1. TlAt (Fm-3m), neutral At vacancy, 32-atom cell, Tl-rich: GGA-PBEsol (remark: doubtful) formation enthalpy 1.10 eV
2. RuIr3 (P63/mmc, no. 194), Co_Ru, 1 out of 6: HSE06 hybrid DFT electronic density of states near the Fermi level (within about 0.4 eV) 0.804 states/eV per atom, spin polarisation of the electronic states near the Fermi level -2.18 %, cell spin magnetic moment 1.827 Bohr magnetons, largest single-site spin moment (m_max) 2.453 Bohr magnetons
3. Y3ScAl4 (P4/mmm, no. 123): OFR2 electronic density of states near the Fermi level (within about 0.4 eV) 0.485 states/eV per atom
4. (010) YTaN2O surface (Pmc21, no. 26), thickness t = 18.4 Å: DFT-LDA (remark: doubtful: it includes the strain energy of another functional's geometry) γ_surf 1.07 J/m^2
5. Rb2AgCl7 (C2/m), (010) surface, 10.3 Å film: r2SCAN meta-GGA IP 7.17 eV
6. (0001) Fe2Al surface (P-3m1, no. 164), thickness t = 5.1 Å: DFT-LDA (remark: doubtful) net magnetic moment μ 0.00 μ_B/atom
7. ZrSiP2 (Pm): HSE06 hybrid DFT formation enthalpy -0.87 eV per atom
8. rhombohedral Y2Co17, Ru_Co (14-fold site), 1 out of 34: r2SCAN meta-GGA lattice parameter a 8.285 angstrom, cell length c 12.14 angstrom, average distance from the impurity site to the 14 nearest atoms 2.652 angstrom, relative variation of the volume per atom 0.795 %
9. Ba7Bi3O2 (I4/mmm, no. 139), Sn_Bi (9-fold site), 1 out of 6: HSE06 hybrid DFT electronic density of states near the Fermi level (within about 0.4 eV) 0.293 states/eV per atom
10. (010) MgPdGa surface (Pnma, no. 62), thickness t = 4.2 Å: r2SCAN meta-GGA E_vac − EF 4.10 eV
11. Ni2Cu7 (P-31m, no. 162), V_Ni⁰, 27-atom host supercell: r2SCAN meta-GGA average outward relaxation of the first-neighbor shell around the defect -0.014 angstrom, largest host-atom relaxation distance 0.042 angstrom
12. Hf2S (P63/mmc): HSE03 electronic density of states near the Fermi level (within about 0.4 eV) 0.369 states/eV per atom
13. Hf2N (Pnnm), (001) surface, 6.4 Å film: GGA-PBEsol E_vac − EF 3.43 eV
14. Sr4Ti3O10 (I4/mmm), Y substituting for Sr (9-fold site), 25% Y: r2SCAN meta-GGA lattice parameter a 3.905 angstrom, cell length c 27.79 angstrom, relative variation of the volume per atom -1.287 %
15. TiCuAl (Imma, no. 74): r2SCAN meta-GGA lattice parameter a 4.949 angstrom, cell length b 5.081 angstrom, cell length c 6.908 angstrom
16. Ca3AuAl3Ge2 (P31m, no. 157), Ge_Al⁰, 27-atom host supercell: DFT-LDA electronic density of states near the Fermi level (within about 0.4 eV) 0.246 states/eV per atom
17. Mg2SnZnO4 (Pm, no. 6), Al_Sn, 1 out of 4: r2SCAN meta-GGA energy of substitution -3.82 eV
18. MgPb2SnSe4 (P-1, no. 2), Br_Se (next to 1 Mg, 3 Pb and 2 Sn), 1 out of 16: HSE06 hybrid DFT (remark: doubtful: it includes the strain energy of another functional's geometry) energy of substitution 0.49 eV
19. (10-11) Rh4NiSi2 surface (R-3m, no. 166), thickness t = 10.3 Å: GGA-PBEsol electronic density of states near the Fermi level (within about 0.2 eV) 0.890 states/eV per atom, spin polarisation of the electronic states near the Fermi level -22.12 %, largest single-site spin moment (m_max) 0.469 Bohr magnetons
20. (11-20) Mg2Ag3In surface (P-3m1, no. 164), thickness t = 4.7 Å: GGA-PBEsol γ_surf 0.84 J/m^2
21. Sr3Ga8 (P-1, no. 2), V_Sr⁰ (14-fold site), 44-atom host supercell: rev-vdW-DF2 electronic density of states near the Fermi level (within about 0.4 eV) 0.420 states/eV per atom
22. YPd6Al (P4/mmm, no. 123), H_i⁰, pure-element reservoirs, 32-atom supercell: PET-OMat-S (machine-learned potential) formation enthalpy -0.40 eV
23. (110) MoIr surface (P4/mmm, no. 123), thickness t = 5.8 Å: HSE06 hybrid DFT (remark: doubtful: it includes the strain energy of another functional's geometry) γ_surf 3.68 J/m^2
24. BaNi2Cu3 (Cmcm, no. 63), Pd_Ni, 1 out of 8: PET-OMat-S (machine-learned potential) energy of substitution -0.57 eV
25. (100) Rh3Al surface (I4/mmm, no. 139), thickness t = 7.6 Å: BEEF-vdW E_vac − EF 5.02 eV
26. Sc3Au2Al3Zn (Cm, no. 8): r2SCAN meta-GGA formation enthalpy -0.68 eV per atom
27. Cr3B2 (P4/mbm), (101) surface, 8.9 Å film: HISS computed band gap Eg 0.00 eV [observed: bulk Cr3B2 (phase not stated): band gap 0 eV (metallic, no gap)]
28. Sc2Cu2Si3 (P21/m, no. 11), V_Si⁰ (6-fold site), 28-atom host supercell: HSE12s electronic density of states near the Fermi level (within about 0.4 eV) 0.267 states/eV per atom
29. Ti2ZnN, (10-10) film, about 13 Å thick, with Cr for the outermost Ti: GGA-PBEsol mean NN distance 2.176 angstrom, out-of-plane distance between the outermost atoms 11.22 angstrom, substituent–host NN distance in the slab 1.920 angstrom
30. Ga7PAs4Sb2 (Imm2, no. 44), Ge_As (site 4 of 4), 1 out of 8: mTASK computed max. energy gap near EF 0.993 eV, computed electronic gap between occupied and empty levels 0.000 eV
31. ScNi2AsO6 (R3, no. 146), V_Ni⁰ (site 1 of 2), pure-element reservoirs, 40-atom supercell: r2SCAN meta-GGA (remark: doubtful: it includes the strain energy of another functional's geometry) formation enthalpy 3.70 eV
32. Sn4Sb3Te (Cmmm, no. 65), V_Sn⁰ (next to 5 Sb and 1 Te), pure-element reservoirs, 32-atom supercell: DFT-LDA formation enthalpy 1.06 eV